Calculated properties

Within DFT (PBEsol), K1 La1 Nb1 O6 Ti1 (space group F$\bar{4}$3m) is found to have a DOS within ~0.2 eV of E$_{F}$ of 0.207 states/eV per atom.

Be2 C1 Li2 Te1 (space group P4mm) (at 15 GPa) was studied in PBEsol+D3, where its DOS within ~0.2 eV of E$_{F}$ equals 0.158 states/eV per atom.